{"formula": "KZnB3O6", "sg": "P-1, #2", "case": "neutral O monovacancy (site 6 of 6), vs. pure elements, 44 atoms/cell", "xc": "r2SCAN", "ΔE_f [eV]": 6.21}
{"formula": "Zr2VSe6", "case": "sheet", "xc": "EV93", "vacuum work function [eV]": 5.15}
{"formula": "vanadium fluoride VF3", "sg": "Pnma, #62", "case": "(001) surface plane, 7.8 Å thick film", "xc": "r2SCAN", "computed energy band gap [eV]": 0.00}
{"formula": "L12 PtCu3", "case": "Sc substitutional on Pt, 1 out of 8", "xc": "r2SCAN+SOC", "DOS within ~0.4 eV of E_F [states/eV per atom]": 0.387}
{"formula": "intermetallic La5PdCu2", "sg": "Fmmm, #69", "case": "neutral Cu on the Pd site, vs. pure elements, 32 atoms/cell", "xc": "r2SCAN+SOC", "remark": "doubtful: it includes the strain energy of another functional's geometry", "ΔE_f [eV]": 1.44}
{"formula": "hafnium palladium hydride Hf2PdH2", "sg": "I4/mmm, #139", "case": "(101) surface plane, 9.2 Å thick film", "xc": "HSE06", "computed energy band gap [eV]": 0.00}
{"formula": "CoAuSn4", "sg": "R-3m", "xc": "r2SCAN", "formation enthalpy [eV per atom]": 0.00}
{"formula": "Ga3AlB11P15", "sg": "P1, #1", "xc": "HSE06", "computed width of the largest electronic gap close to E_F [eV]": 1.104, "computed E_LUMO − E_HOMO [eV]": 1.104}
{"formula": "GaBAs2", "sg": "I-42d, #122", "case": "Hg substitutional on Ga, 1 out of 16", "xc": "HSE06", "computed width of the largest electronic gap close to E_F [eV]": 1.338, "computed E_LUMO − E_HOMO [eV]": 0.000}
{"formula": "iron gold antimonide FeAuSb4", "sg": "P2/m, #10", "case": "(110) surface plane, 12.5 Å thick film", "xc": "WC", "remark": "doubtful: it includes the strain energy of another functional's geometry", "specific surface energy [J/m2]": 0.66}
{"formula": "L12-ordered Fe3Pt", "case": "Ir substitutional on Fe, 1 out of 24", "xc": "PBEsol", "DOS within ~0.4 eV of E_F [states/eV per atom]": 1.230, "electron spin polarization in an energy window around E_F [%]": -23.25, "total spin magnetic moment of the cell [μ_B]": 62.48, "largest atomic spin magnetic moment [μ_B]": 2.721}
{"formula": "BaPb2C2O6F2", "sg": "R-3m, #166", "xc": "HSE12s", "computed smallest direct gap [eV]": 5.557}
{"formula": "BiAsS3", "sg": "Pnma, #62", "case": "(010) surface plane, 5.7 Å thick film", "xc": "HISS", "computed smallest direct gap [eV]": 2.007}
{"formula": "barium tin germanide BaSn2Ge2", "sg": "I4/mmm, #139", "xc": "PET-OMat-S (machine-learned potential)", "c44 [GPa]": 4.65, "ν (Hill average)": 0.436, "isotropic aggregate V_P [km s⁻¹]": 3.062, "polycrystalline transverse sound velocity [km s⁻¹]": 1.034, "Debye temperature from elastic wave velocities [K]": 113.3}
{"formula": "intermetallic CaPt4Ga6", "sg": "P-6m2, #187", "case": "Ni substitutional on Pt (10-fold site), 1 out of 12", "xc": "r2SCAN", "unit cell dimension a [Å]": 7.350, "c [Å]": 3.949, "average distance from the dopant site to its 10 nearest neighbors [Å]": 2.709, "relative change in volume per atom [%]": -1.035}
{"formula": "Hf4PdPtNi2Si4", "sg": "Pm", "xc": "HSE06", "formation enthalpy [eV per atom]": -0.92}